Simulation summary

At the DFT (r2SCAN) level, an O atom (bonded to 2 In and 1 Zn; 2.87 Å from the defect) at interstitial H (charge -1; as H on metal; nearest metals In at 1.8 Å, In at 2.1 Å, Zn at 2.9 Å, In at 3.4 Å and In at 3.5 Å) in amorphous InGaZnO4 of low density (5.53 g/cm³) (remark: not checked against measurements; a learned potential made the glass; usually not the lowest form at this charge; without the cell's charged background, about 0.2 eV higher per unit of positive charge; with the core hole its sign may differ) shows an initial-state O 1s binding-energy shift (relative to its element's mean in the defect-free film) of -0.32 eV and an initial-state O 1s binding-energy shift (relative to the same atom without the defect) of -0.07 eV.